Simulation summary

| Formula | Case | Theory | Defect formation energy [eV] |
|---|---|---|---|
| face-centered cubic Cu | neutral H interstitial, 27-atom supercell, referenced to the pure elements | GGA-PBE | 0.5 |